With DFT-PBEsol, we obtain for brittle cleavage along a (100) sheet of Sn solutes occupying Fe lattice sites in Fe (elemental iron) (Im-3m, #229) (tin sheet concentration 3.22/nm², equivalent to 1 in every 4 primitive planar cells, neutral supercell, split at an interlayer distance of 1.39 Å) a max. atomic magnetic moment (rigid opening displacement δ = 2.2 Å) of 2.91 μ_B and a largest local moment μ_max in the unrelaxed, widely separated halves of 2.89 μ_B.